- Rb$_{6}$MgF$_{8}$ (No. 225): DFT-HSE06 calculated smallest direct band-gap energy E$_{g}$,dir 6.86 eV, calculated E$_{gap}$ with SO coupling 6.79 eV